Simulation summary

When KCa2Ta3O10 (P2_1/c) is calculated with HSE06, the calculated band gap is 4.26 eV.